Computed values

crystal & space group & case & theory & remark & magnetic moment per atom [μ_B/atom] \\
\hline
Sr2TiMnO6 & P4/mmm & +2.4% uniaxial strain along [110], other dimensions held & GGA-PBEsol & not the ground state & 0.30 \\